According to SevenNet-0+D3(BJ) (machine-learned potential), YHBrI [P-3m1, #164] has a lowest optical-branch frequency at the BZ center (negative for an imaginary mode) of 13.58 1/cm. At the PET-MAD-S 1.6 (machine-learned potential) level, BaIrSnGe [P4/nmm, #129] shows a lowest optical-branch frequency at the BZ center (negative for an imaginary mode) of -47.70 1/cm.